First-principles data

* α-quartz SiO₂ (P3₂21), v(Si)–F(O) pair: HSE06 (remark: the host may rearrange around v_Si(-2)) binding energy E_b ((F(O)–v(Si))′ from F(O)• + v(Si)′′, energy cost of separating the pair) 5.26 eV
* Ag₂CrTe₄ (Imma), (101) slab, terminated by half a plane of Cr over Ag: r2SCAN+rVV10 shift of the outer Cr atoms toward the vacuum, relative to the slab midplane -2.17 angstrom